r2SCAN+SOC run on orthorhombic Zr₂TiN (space group Immm, #71) finished: density of states within about 0.2 eV of the Fermi level = 0.655 states/eV per atom, mean Fermi velocity = 3.129 10⁵ m/s
DFT (LDA) run on rock-salt NpN (001) surface, film 4.8 angstroms in thickness finished: density of states within about 0.2 eV of the Fermi level = 3.057 states/eV per atom, spin polarisation near the Fermi level = 95.93 %
DFT (LDA) run on rhombohedral SrCa₂Zn₂Ga₂ (112̄0) surface (space group R3̄m, #166), film 11.2 angstroms in thickness finished: density of states within about 0.2 eV of the Fermi level = 0.521 states/eV per atom
SG4 run on tetragonal Ti₃GaN (100) surface (space group P4/mbm, #127), film 11.3 angstroms in thickness finished: density of states within about 0.2 eV of the Fermi level = 0.976 states/eV per atom